Calculated properties

r2SCAN+rVV10 run on hexagonal CaAs (#189) finished: energy of formation = -1.3 eV per atom
r2SCAN+rVV10 run on tetragonal CdIn4I6 (#128) finished: energy of formation = -0.6 eV per atom
r2SCAN+rVV10 run on orthorhombic GaSeBr (#62) finished: energy of formation = -0.8 eV per atom
r²SCAN run on Y2CBi (P63/mmc) finished: energy of formation = -0.7 eV per atom